Computed values

interstitial H near the interface of Al2O3 on Al0.25Ga0.75N(0001), 0.9 Å into the Al0.25Ga0.75N from interface 2, the N face, (000-1), of Al0.25Ga0.75N against Al2O3, bonded to 1 N at charge +1, bonded to 2 Al at charge -1 | r2SCAN (remark: one site in one model; a metastable level in HSE06; the H stays a proton, with its electrons on the stack's own atoms; its depth differs with its charge; the same calculation in HSE06 missed its lab check) | trap energy E_T − E_V for the 0/-1 transition, with respect to the Al0.25Ga0.75N valence band 1.37 eV